DFT results

At the r2SCAN+D3(BJ) level, a two-dimensional structure of Li₂RuBr₆ (P3̄1m, no. 162) (2 layers) shows an average nearest-neighbor distance ⟨dNN⟩ of 2.533 Å, a thickness excluding van der Waals radii of 9.045 Å and an average interlayer spacing of 6.146 Å.

At the PBEsol level, RbLi₂AcBi₂ (P3̄m1, no. 164) shows a Debye temperature from elastic constants of 172.4 K.

According to PBEsol, SnPtS₂Te₂ (Imm2, no. 44) has a V/N of 25.7 A^3/atom.

At the PBEsol level, Mo substituting for Ti (site 1 of 2) in HfTi2Cr2N5 (R3m) (1 in 8) shows an energy of substitution of 2.90 eV.

At the vdW-DF2 level, neutral Fᵢ in ordered Si₁.₅Ge₀.₅C (P4̄m2, no. 115) (48-atom cell, from the pure elements) (remark: doubtful: it includes the strain energy of another functional's geometry) shows an E_f of -1.55 eV.

At the vdW-DF level, the (110) surface of IrPtSi (F-43m) (8.0 Å film) (remark: doubtful: it includes the strain energy of another functional's geometry) shows a surface energy of 1.85 J/m^2.

At the PBEsol level, ordered Mg₁.₅Zn₀.₅Pt₃Si (R3m, no. 160) (remark: doubtful) shows a VRH shear modulus G of 42.68 GPa, an isotropic Young's modulus in the Voigt–Reuss–Hill (VRH) scheme of 118.2 GPa and a νH of 0.384.

According to SOGGA, the (010) face of ordered TiTa₀.₅Nb₁.₅ (P1̄, no. 2) (5.3 Å film) has a density of states within about 0.2 eV of the Fermi energy of 1.803 states/eV per atom.

According to r2SCAN, Ca₂LaFeO₆ (R3̄, no. 148) (remark: not the ground state) has a cell parameter a of 5.829 Å and a unit-cell edge length c of 13.45 Å.

According to r2SCAN+SOC, the (112̄0) face of ordered Ga₀.₆Al₀.₄P₀.₆Sb₀.₄ (R3m, no. 160) (8.1 Å film) has an ionization energy of 5.19 eV.

According to optB88-vdW, the (110) face of LaSc₂In₃ (P4/mmm, no. 123) (10.2 Å film) has a work function of 3.62 eV.

At the PBEsol level, VRu₂Ni (P4/mmm, no. 123) shows a density of states within about 0.4 eV of the Fermi energy of 0.822 states/eV per atom.